DFT results

With r²SCAN, we obtain for tetragonal Ti2Pd2In (space group P4/mbm, No. 127) a modulus of elasticity in shear of 41 GPa and a modulus of elasticity of 114 GPa.